Computed values

Pt2GeSi (space group Pmc21) by r²SCAN -> mean interband ε2 from 800 to 2500 nm 21
ZrCo<sub>2</sub>Si<sub>2</sub> (space group I4/mmm) by r²SCAN -> mean interband ε2 from 800 to 2500 nm 27
Ti<sub>3</sub>Ni<sub>7</sub> (space group C2/m) by r²SCAN -> mean interband ε2 from 800 to 2500 nm 39
La<sub>3</sub>Pd<sub>2</sub>Cu (space group P4/mmm) by r²SCAN -> mean interband ε2 from 800 to 2500 nm 19
HfPt<sub>6</sub>Sb (space group P4/mmm) by r²SCAN -> mean interband ε2 from 800 to 2500 nm 22
Sc<sub>3</sub>HfIr<sub>2</sub> (space group Pmc2<sub>1</sub>) by r²SCAN -> mean interband ε2 from 800 to 2500 nm 33
Sc2ZrNi4Si4 (space group Immm) by r²SCAN -> mean interband ε2 from 800 to 2500 nm 27
Ag4Au3In2 (space group P-1) by r²SCAN -> mean interband ε2 from 800 to 2500 nm 44